{"compound": "ZrTi2PdSi4", "space_group": "#6", "system": "under uniaxial strain of -3% in the [010] direction", "method": "PET-MAD-S 1.6 (machine-learned potential)", "atomic volume [Å3/atom]": 15.6}
{"compound": "CaF2", "space_group": "Fm-3m", "experiment": "formation enthalpy -1215 kJ/mol (fluorite, 298 K)", "method": "PBE", "enthalpy of formation [eV atom⁻¹]": -3.97}
{"compound": "Hf5ZrN6", "space_group": "#187", "system": "biaxial ε_∥ = -1%, (0001) plane", "method": "r2SCAN", "DOS near E_F (about ±0.4 eV) [states/eV per atom]": 0.242, "average of the two in-plane principal stresses (tension taken as positive) [GPa]": -6.855}
{"compound": "Ta3NbCN3", "space_group": "Cm", "system": "at 6 GPa", "method": "r2SCAN", "atomic volume [Å3/atom]": 12.9}
{"compound": "Mg4GeSnO8", "space_group": "#10", "method": "PBEsol", "K_0 [GPa]": 143}
{"compound": "HfTiS2Se2", "system": "atomically thin sheet", "method": "r2SCAN", "cell length a [Å]": 3.610, "b-axis length [Å]": 6.238, "mean nearest-neighbour distance [Å]": 2.502, "separation of the outermost nuclei along the surface normal [Å]": 2.981, "shortest S–X distance (X in the first shell) [Å]": 2.448, "distance from S to its farthest first-shell neighbor [Å]": 2.512}
{"compound": "Na4Mn4PAs3", "space_group": "P4mm", "method": "PBEsol", "cell length a [Å]": 3.993, "c [Å]": 13.95, "ρ_calc [g cm⁻³]": 4.236, "mean nearest-neighbour distance [Å]": 2.629, "shortest Na–X distance (X in the first shell) [Å]": 3.011, "distance from Na to its farthest first-shell neighbor [Å]": 3.497}
{"compound": "Sn2AuIn", "space_group": "#225", "method": "PET-OMat-S (machine-learned potential)", "enthalpy of formation [eV atom⁻¹]": 0.03}